compound & case & functional & shortest W-H distance (center to ligand) [Å] & longest W-H distance (center to ligand) [Å] & smallest H-W-H angle [degrees] & largest H-W-H angle [degrees] \\
\hline
gaseous WH3⁻ & quintet, anion of: tungsten trihydride & ωB97X-D3(BJ) & 1.788 & 1.875 & 90 & 135 \\